First-principles data

formula	space group	method	remark	result
In3AsN2	Cmc21	LDA	doubtful: it includes the strain energy of another functional's geometry	mixing enthalpy with respect to P63mc InN and P63mc InAs 74.90 meV atom⁻¹
Zn$_4$SeTe$_3$	No. 123	r²SCAN	-	electronic density of states near the Fermi level (within about 0.2 eV) 0.381 states/eV per atom